{"compound": "tetragonal InAlP2", "space_group": "P-4m2, #115", "system": "Ru incorporated on the Al sublattice (Ru_Al)", "method": "r2SCAN", "Ru–P nearest-neighbour bond length for charge +1 [Å]": 2.28, "Ru displacement from the ideal lattice site, charge state +1 [Å]": 0.00, "Ru–P nearest-neighbour bond length for charge 0 [Å]": 2.30, "Ru displacement from the ideal lattice site, charge state 0 [Å]": 0.11}